Computed values

PBEsol predicts that Mg4NiRh (Cmmm) has an average DOS within approximately ±0.2 eV of the Fermi level of 0.403 states/eV per atom, a Hill shear modulus of 32.29 GPa, a Hill Young's modulus EH of 82.14 GPa, a Poisson's ratio νH in the Hill approximation of 0.272, a polycrystalline longitudinal sound velocity of 4.907 km s⁻¹ and a transverse elastic wave velocity in the polycrystal of 2.747 km s⁻¹.
r2SCAN+SOC predicts that AlVZr2N2 (Imm2, orthorhombic) (remark: doubtful: the average over energy may be far from the value at the Fermi level itself, and can even change the other way) has an average DOS within approximately ±0.2 eV of the Fermi level of 0.633 states/eV per atom.
r2SCAN+rVV10 predicts that ZnZr5 (P-62m, hexagonal) (+0.75% [1-100]/[11-20] shear strain) has an average DOS within approximately ±0.2 eV of the Fermi level of 0.848 states/eV per atom.
r2SCAN gives NiRu2Mo (P-6m2, hexagonal) (P = 1.5 GPa) an average DOS within approximately ±0.2 eV of the Fermi level of 1.260 states/eV per atom, a mean magnitude of the group velocity on the Fermi surface of 3.223 10⁵ m/s, a Drude plasma energy ħω_p averaged over directions of 6.061 eV, an in-plane Drude plasma frequency of 6.359 eV, a ħω_p,c of 5.416 eV and an orientationally averaged ρλ figure of merit of 5.787 10⁻¹⁶ Ω m².
HSE12s predicts that GaP (P63/mmc) (at 2 GPa) has an average DOS within approximately ±0.2 eV of the Fermi level of 0.261 states/eV per atom and a mean magnitude of the group velocity on the Fermi surface of 7.572 10⁵ m/s.
HSE06 predicts that Pt2HfSe4Te2 (P-3m1, trigonal) (remark: doubtful) has an average DOS within approximately ±0.2 eV of the Fermi level of 0.150 states/eV per atom.
r2SCAN gives Ni3Al2As (R-3m, rhombohedral) (remark: doubtful: the average over energy may be far from the value at the Fermi level itself, and can even change the other way) an average DOS within approximately ±0.2 eV of the Fermi level of 0.401 states/eV per atom.
LDA gives SnAlMo4C2 (P-6m2, hexagonal) an average DOS within approximately ±0.2 eV of the Fermi level of 0.664 states/eV per atom.
SOGGA11 predicts that AgFrF5 (C2/m, monoclinic) (remark: doubtful: it relaxed to a cell whose proportions differ from the given one's by over 8%) has an average DOS within approximately ±0.2 eV of the Fermi level of 0.124 states/eV per atom.
r2SCAN+rVV10 predicts that Co3TaTi4 (P4/mmm, tetragonal) has an average DOS within approximately ±0.2 eV of the Fermi level of 0.975 states/eV per atom.
r2SCAN gives Ga2CuLa (R-3m, rhombohedral) (at the lattice parameters of LaAuGa2) an average DOS within approximately ±0.2 eV of the Fermi level of 0.432 states/eV per atom and a mean magnitude of the group velocity on the Fermi surface of 5.594 10⁵ m/s.
PBEsol predicts that Sc2PtPd (P4/mmm) has an average DOS within approximately ±0.2 eV of the Fermi level of 0.627 states/eV per atom, a mean magnitude of the group velocity on the Fermi surface of 6.133 10⁵ m/s, a Hill shear modulus of 36.94 GPa, a Hill Young's modulus EH of 101.7 GPa, a C11 of 172.1 GPa and a C12 of 117.6 GPa.
SCAN+rVV10 gives TiN (titanium(III) nitride) (under biaxial strain of +2% in the (111) plane, other dimensions fixed) an average DOS within approximately ±0.2 eV of the Fermi level of 0.427 states/eV per atom, a mean magnitude of the group velocity on the Fermi surface of 7.001 10⁵ m/s, a strain energy of 18.30 meV per atom and an average in-plane normal stress (+ tensile, − compressive) of 12.67 GPa.
PBEsol predicts that Al3GaN3As (P3m1, trigonal) ((0001) plane strained biaxially by -2.4%) has an average DOS within approximately ±0.2 eV of the Fermi level of 0.234 states/eV per atom and an average in-plane normal stress (+ tensile, − compressive) of -4.925 GPa.
SCAN gives VPd2Zn (P4/mmm) an average DOS within approximately ±0.2 eV of the Fermi level of 0.574 states/eV per atom and a mean magnitude of the group velocity on the Fermi surface of 4.331 10⁵ m/s.
HSE06 gives Ca2Ge4AsP3 (Pm, monoclinic) an average DOS within approximately ±0.2 eV of the Fermi level of 0.048 states/eV per atom.
PBEsol gives Cu2PtMn (I4/mmm, tetragonal) (uniaxially strained by +4.5% along [110]) an average DOS within approximately ±0.2 eV of the Fermi level of 0.414 states/eV per atom, a mean magnitude of the group velocity on the Fermi surface of 5.810 10⁵ m/s, a DOS spin polarization near EF of -16.48 %, a maximum local spin moment of 3.697 μ_B, a strain energy of 12.76 meV per atom and a uniaxial tensile stress (negative in compression) of 6.552 GPa.
SOGGA11 predicts that IrTaCa (P4/nmm, tetragonal) has an average DOS within approximately ±0.2 eV of the Fermi level of 0.661 states/eV per atom.
vdW-DF2 gives PtCa2P (Amm2, orthorhombic) (remark: doubtful: it relaxed to a cell whose proportions differ from the given one's by over 8%) an average DOS within approximately ±0.2 eV of the Fermi level of 0.816 states/eV per atom and a mean magnitude of the group velocity on the Fermi surface of 2.549 10⁵ m/s.
WC predicts that Al2NiPd3La2 (P3m1, trigonal) has an average DOS within approximately ±0.2 eV of the Fermi level of 0.610 states/eV per atom.
HSE06 gives HfPdAgAl (F-43m) (on the lattice of HfPdAgIn) an average DOS within approximately ±0.2 eV of the Fermi level of 0.339 states/eV per atom and a mean magnitude of the group velocity on the Fermi surface of 6.085 10⁵ m/s.
MN15-L gives AuPtPd2 (P4/mmm, tetragonal) an average DOS within approximately ±0.2 eV of the Fermi level of 1.364 states/eV per atom and a mean magnitude of the group velocity on the Fermi surface of 2.827 10⁵ m/s.
PBEsol predicts that NiTa (P4/nmm, tetragonal) has an average DOS within approximately ±0.2 eV of the Fermi level of 0.553 states/eV per atom and a mean magnitude of the group velocity on the Fermi surface of 4.455 10⁵ m/s.
OFR2 gives SnInNb6 (Pm-3, cubic) an average DOS within approximately ±0.2 eV of the Fermi level of 1.528 states/eV per atom.
LDA predicts that Y3LaSb2Se2 (Pm, monoclinic) has an average DOS within approximately ±0.2 eV of the Fermi level of 0.432 states/eV per atom.
r2SCAN predicts that Ti2CAs (P63/mmc) has an average DOS within approximately ±0.2 eV of the Fermi level of 0.620 states/eV per atom.
r2SCAN predicts that Ni2Ti (Cmcm, orthorhombic) (uniaxially strained by -1% along [010]) (remark: doubtful: the average over energy may be far from the value at the Fermi level itself, and can even change the other way) has an average DOS within approximately ±0.2 eV of the Fermi level of 0.863 states/eV per atom.
r2SCAN predicts that Al5Mo3 (Fmm2, orthorhombic) has an average DOS within approximately ±0.2 eV of the Fermi level of 0.607 states/eV per atom.
PBEsol predicts that TiMoSi4 (F222) has an average DOS within approximately ±0.2 eV of the Fermi level of 0.360 states/eV per atom, a Drude plasma energy ħω_p averaged over directions of 3.341 eV and an orientationally averaged ρλ figure of merit of 19.50 10⁻¹⁶ Ω m².
BEEF-vdW gives ScTiRh (P4/nmm) an average DOS within approximately ±0.2 eV of the Fermi level of 1.028 states/eV per atom.
r2SCAN+D3(BJ) predicts that SnTiZrTe6 (P3m1, trigonal) has an average DOS within approximately ±0.2 eV of the Fermi level of 0.341 states/eV per atom.
HSE06 predicts that Al3CuRh (I4mm, tetragonal) (at the lattice parameters of AgCuAl3) has an average DOS within approximately ±0.2 eV of the Fermi level of 0.300 states/eV per atom.